Simulation summary

Within r2SCAN meta-GGA, TeO3 (R-3c) (-0.8% biaxial strain in the (10-10) plane) is found to have a static permittivity of 13.
Within r2SCAN meta-GGA, Sb2ZrO5 (Cmc21) is found to have a static permittivity of 16.
wurtzite zinc monoselenide (+1% uniaxial strain along [11-20]) was studied in r2SCAN meta-GGA, where its static permittivity equals 9. Measurements on unstrained ZnSe (phase not stated) find a static permittivity of 9.1 (single crystal, low frequency, cubic).
Within DFT (PBEsol), ordered BeS0.5Se0.5 (I-42d, no. 122) (at 12 GPa) is found to have a static permittivity of 7.
MgGeSbAsO8 (Cm, no. 8) was studied in DFT (PBEsol), where its static permittivity equals 12.
Sb2SO6 (C2/c, no. 15) (-2.25% biaxial strain in the (010) plane) was studied in DFT (PBEsol), where its static permittivity equals 23.
Within r2SCAN meta-GGA, MgIn2SeSTe2 (P1, no. 1) is found to have a static permittivity of 10.
Within DFT (PBEsol), CsKS (F-43m, no. 216) is found to have a static permittivity of 7.
Within r2SCAN+D3(BJ), CsH2N (Cm) is found to have a static permittivity of 16.
Within DFT (PBEsol), Ba2ReH7 (Cm) (-1.6% biaxial strain in the (001) plane) is found to have a static permittivity of 12.
MgZn3STe3 (Pmm2, no. 25) was studied in DFT (PBEsol) (remark: doubtful), where its static permittivity equals 11.
Within DFT (PBEsol), RbCuS (Cmcm) is found to have a static permittivity of 6.